DFT results

| formula | symmetry | system | functional | result |
|---|---|---|---|---|
| BiSbSe3 | R3m, rhombohedral | under an applied pressure of 4 GPa | GGA-PBEsol | DOS within ~0.2 eV of EF 0.187 states/eV per atom |
| ZrTiSe4 | P4/mmm, tetragonal | - | GGA-PBE | DOS within ~0.2 eV of EF 0.720 states/eV per atom; electron spin polarization in an energy window around EF 71.23 %; highest spin moment of any atom 0.508 μB |